Task: estimate the rev-vdW-DF2 result for atomic C on CH-precovered Ir(111) (3.9 CH/nm²) (surface cell area 1.03 nm²).
Answer: shortest adsorbate-to-substrate C–Ir bond distance 1.94 Å